Computed values

At the LDA level, an uncharged 180° domain wall in an SnS-type monolayer of Ge2SSe (Ge and S above, Ge and Se below) (supercell of 6 cells with a pair of walls, initialized on a top-metal row) (remark: not checked against measurements; the wall may be at a saddle, and functionals differ widely) shows a wall energy (negative if stripes are preferred) of 40.58 meV/Å and a peak polar displacement between the walls as a share of the uniform layer's of 0.74.
At the r²SCAN ΔSCF on r²SCAN+rVV10 geometries level, a Cl atom (bonded to Al) of intact adsorbed AlCl3 on bare W(110) surface (surface coverage 0.88 nm⁻²) (remark: its lab check passed, but had no case like this; at best metastable, as a reacted form is lower; a charge-transfer final state, so the main line may lie higher) shows a core-level Cl 2p3/2 binding energy (from the Fermi level, calibrated to one measured line) of 198.54 eV.
At the r2SCAN level, MgZnO2 (Pmc2₁) with 6.25% H substitution for O (2.6×10²¹ cm⁻³) (ordered alloy, periodic array of neutral dopants, site beside 2 Mg and 2 Zn, at the undoped r2SCAN lattice, site symmetry m, no spin-orbit coupling) (remark: not checked against measurements; another form is close in energy, and other methods may prefer it) shows a band velocity relative to the undoped band's (corrected for the array's band folding, at the Fermi surface) of 0.84, a spectral weight kept by the unfolded band (at the Fermi surface) of 78 %, a share of the band on H (at the Fermi surface) of 1.4 % and a share of the band on the replaced atom before doping (at the Fermi surface) of 3.6 %.
At the TASK level, interstitial H near the pseudomorphic Al0.25Ga0.75As/GaAs(001) interface (2.8 Å into the Al0.25Ga0.75As from interface 1, bonded to 1 As + 1 Ga at charge +1, bonded to 1 Al at charge -1) (remark: one site in one model; a metastable level in HSE06; the same calculation in HSE06 missed its lab check) shows a transition level above valence band of GaAs (0/-1) of 0.05 eV.
At the r2SCAN level, a two-dimensional SnTe monolayer with the SnS-type lattice (at +4% strain along the armchair axis with the other axis held, in a form that is relaxed from a start with the two planes slid opposite ways, and the metals close together between the chalcogens, on the polar form's lattice) (remark: not checked against measurements) shows an energy relative to the polar form of 75.51 meV per 4-atom cell.
At the LAK on r²SCAN geometries level, an O atom (neighbours Zn at 1.96 Å (which has 3 O), Zn at 2.05 Å (4 O), In at 2.19 Å (5 O), In at 2.26 Å (5 O); 2.94 Å from the defect) at an O vacancy holding one H (charge 0; as H on metal; the missing O was bonded to 1 Ga and 3 Zn; nearest metals Zn at 1.5 Å, Zn at 1.9 Å, Zn at 2.3 Å, Ga at 2.5 Å and In at 3.6 Å) in a-In–Ga–Zn–O with cation ratio In:Ga:Zn = 1:3:6 (remark: not checked against measurements; a learned potential made the glass; it may ionize in a larger cell; this form is never the stable one in HSE06) shows an isotropic ¹⁷O hyperfine coupling of -42.9 MHz, a principal ¹⁷O hyperfine value (smallest in size) of -35.5 MHz, a principal ¹⁷O hyperfine value (middle in size) of -35.5 MHz and a principal ¹⁷O hyperfine value (largest in size) of -57.6 MHz.
According to PBEsol, the band of the antisymmetric deformation of CH3 bonded to N (12 modes per cell) at the reacting site after the step O-H* + Hf(NMe2)4 → O-Hf(NMe2)3* + HNMe2 on AlN(10-10) with all Al on-top sites singly occupied by OH and all N on-top sites by H (cell area 0.9 nm²) (remark: not checked against measurements; the product may have lower forms; rough, from few k-points) has an infrared intensity (per cell, summed over both in-plane directions) of 76 km/mol.
At the HSE06 ΔSCF on r²SCAN geometries level, a Ga_i center in zinc-blende GaP (charge +3, atom: P with 5 Ga at 2.38 to 2.53 Å, 2.4 Å from the defect) (remark: such values missed their lab check, which had only other elements; one k-point can split like atoms by about 0.3 eV) shows a core-level P 2p binding-energy shift (relative to the perfect crystal) of 1.23 eV.
At the RPBE at r²SCAN's lattice level, a S_Sb center in zinc-blende GaSb (charge +1, Td symmetry, local vibrational mode: the only one, mostly of atoms other than the defect's S, in a phonon gap) (remark: its lab check passed, but had no case like this) shows a harmonic wavenumber (64-site cell, one k-point) of 171 cm-1.
At the transition-state theory on HSE06-D3(BJ)//r²SCAN+rVV10 with a CCSD(T) cluster correction level, the etch step (*O)3SiF + HF(g) + H2O(g) → (*O)2SiF2 + *OH + H2O(g) (HF breaking the Si-O back bond, with H2O as the proton's relay; biaxially strained by -4%) on (101) surface of α-cristobalite SiO2 with a single-silanol density of 4.9 nm⁻² (1.50 nm² surface cell) (remark: r2SCAN+rVV10 missed its lab check on barriers) shows a log10 of the rate constant of crossing the barrier in s⁻¹ (from the adsorbed state, 25 °C) of -13.9, a log10 of the rate constant of crossing the barrier in s⁻¹ (from the adsorbed state, 250 °C) of -2.9 and a log10 of the rate constant of crossing the barrier in s⁻¹ (from the adsorbed state, 600 °C) of 3.0.
At the r2SCAN level, diffusion of W along the Σ11 (113)[1-10] symmetric tilt GB in fcc Ir (remark: this method missed its lab check) shows a segregation energy from its most stable site in bulk Ir (negative if bound) of -0.05 eV.
At the RPBE//rev-vdW-DF2 level, HCl adsorbed on Al-terminated RuAl(100) precovered with 5.6 Cl per nm² (1.07 nm² cell) (remark: the same calculation in rev-vdW-DF2 missed its lab check on clean surfaces; an adsorbed state may be short-lived; the search may have missed a lower arrangement of the layer) shows an adsorption energy (negative if bound) of -0.26 eV.
According to rev-vdW-DF2, (CH3)2NNH2(a) → N(CH3)2(a) + NH2(a) on Ru(0001) precovered with 9.8 × 10¹⁴ CO/cm² (surface cell area 1.02 nm²) (remark: this method missed its lab check on clean surfaces' barriers; the layer rearranges into a higher form than its reference, and a lower one may exist) has an activation barrier from the adsorbed reactant of 1.09 eV and an energy of the transition state less that on the clean surface, both relative to the gas of 1.02 eV.
At the optB88-vdW on rev-vdW-DF2 geometries level, an ordered monolayer of C6H6O (R-OH → RO* + H*, R = phenyl, H* on a surface anion) on unmodified GaN (10-10) surface (coverage 2.43 molecules nm⁻², 2 per surface cell) (remark: this kind of calculation missed its lab check; such changes were mostly too negative) shows a change in work function on coating (the step in the vacuum level, with no band bending) of -0.86 eV.
At the BEEF-vdW on rev-vdW-DF2 geometries level, an ordered monolayer of the aminosilane C12H29NSi (O-H* + R-SiMe2(NMe2) → O-SiMe2R* + HNMe2, R = octyl) on hydroxylated α-Al2O3(1-102) (terminal OH: 4.1 per nm², bridging OH: 4.1 per nm²) (coverage 2.74 molecules nm⁻², 2 per surface cell) (remark: this kind of calculation missed its lab check; such changes were mostly too negative) shows a change in work function on coating (the step in the vacuum level, with no band bending) of 0.19 eV.
According to ωB97X-D3(BJ), the gas-phase ligand exchange Pt(acac)2 + SiH(CH3)3 → PtH(acac) + Si(CH3)3(OC(CH3)(CHC(CH3)(O))) (acac: acetylacetonate) has a Pt-O distance (reacting bond in the first reactant) of 1.99 Å, a Pt-O Mayer bond order (reacting bond in the first reactant) of 1.21, a Hirshfeld charge on the Pt in the first reactant of 0.34 e, a Si-H distance (reacting bond in the second reactant) of 1.49 Å, a Si-H Mayer bond order (reacting bond in the second reactant) of 0.94 and a Hirshfeld charge on the Si in the second reactant of 0.36 e.
According to HSE06 on r²SCAN geometries, a Ga atom (bonded to 4 O at 1.79 to 1.95 Å) in amorphous In-Ga-Zn oxide (In:Ga:Zn = 2:3:1) (defect-free, quenched sample 8) (remark: such values missed their lab check; a learned potential made the glass) has a quadrupole coupling C_Q of ⁷¹Ga of -31.3 MHz.
According to r2SCAN, an In atom (bonded to 6 O; to 5 O without the defect; 2.47 Å from the defect) at interstitial H (charge +1; as a hydroxyl; nearest metals In at 2.5 Å, In at 2.6 Å, In at 2.7 Å, In at 2.7 Å and Ga at 3.2 Å) in a-In-Ga-O (cation ratio In:Ga = 2:1) (remark: not checked against measurements; a learned potential made the glass; without the cell's charged background, about 0.2 eV higher per unit of positive charge; with the core hole its sign may differ) has an initial-state In 1s binding-energy shift (relative to its element's mean in the defect-free film) of -0.21 eV and an initial-state In 1s binding-energy shift (relative to the same atom without the defect) of -0.12 eV.
At the r2SCAN level, a Sn_Zr center in baddeleyite (ZrO2) (total spin moment of 1 μB in the -1 charge state and 0 μB in the -2 charge state) (remark: one charge is never the lowest (negative U); the host also self-traps holes; such energies were too low in their lab check) shows a vertical emission energy if radiative (hole capture at charge -2) of 2.44 eV.
According to G₀W₀@r²SCAN + r²SCAN relaxation energies, a Ce_Ti center in tetragonal PbTiO3 (remark: a charge may not be stable; less sure for a partly filled d or f shell; the host's gap is unsure; not converged with the cell's size; not checked against measurements) has a transition level above valence band (0/-1) of 2.82 eV.
According to PBEsol ΔSCF on r²SCAN+rVV10 geometries, a surface Zn atom (bonded to 3 O, and to P of the adsorbate; 1.4 Å below the adsorbate-free surface's top heavy atom) beside intact adsorbed PH3 on hydroxyl-terminated wurtzite ZnO(0001) with bridging OH at a surface density of 5.6 nm⁻² (surface coverage 0.92 nm⁻²) (remark: its lab check passed, but had no case like this; the slab has an unscreened polarization field; the slab's own field lowers the top's lines by roughly 0.2 eV against the substrate's; its calibration, in a metal, may not carry over; a bond of the surface opens) has a core-level Zn 2p3/2 binding energy (from the vacuum level of the adsorbate-free surface, calibrated to one measured line) of 1024.51 eV.
At the r2SCAN level, the NiAl Σ3 (112)[1-10] symmetric tilt grain boundary (CsCl-type structure) (uniaxial tensile strain along the GB normal, no Poisson contraction, 0 K, 44-site bicrystal, narrowest width 4.0 Å, GB separation 13 Å, cutoff energy 450 eV) shows a mean lateral stress (at the highest normal stress, tension positive) of 12.0 GPa and a shear stress on the boundary plane (at the highest normal stress) of 0.0 GPa.
At the optB88-vdW//rev-vdW-DF2 level, the loss of one H atom from adsorbed (CH3)3CNH2 to the Mo(110) surface, leaving (CH3)3CNH* and H*, at a bromine precoverage of 5.3 atoms per nm² (surface cell area 1.12 nm²) (remark: the same calculation in rev-vdW-DF2 missed its lab check on clean surfaces' barriers; the layer rearranges into a higher form than its reference, and a lower one may exist) shows an activation barrier from the adsorbed reactant of 1.14 eV and an energy of the transition state less that on the clean surface, both relative to the gas of 0.72 eV.
At the LAK ΔSCF on r²SCAN geometries level, an O atom (neighbours In at 2.09 Å (which has 5 O), In at 2.12 Å (5 O), In at 2.24 Å (6 O), In at 2.50 Å (5 O); 2.54 Å from the defect) at interstitial H (charge -1; as H on metal; nearest metals In at 1.8 Å, In at 2.2 Å, In at 2.8 Å, In at 3.0 Å and In at 3.3 Å) in a-In-Zn-O (cation ratio In:Zn = 5:1) (remark: not checked against measurements; a learned potential made the glass; the structure isn't a minimum in HSE06; usually not the lowest form at this charge; without the cell's charged background, about 0.2 eV higher per unit of positive charge) shows a core-level O 1s binding-energy shift (relative to its element's mean in the defect-free film) of -0.22 eV.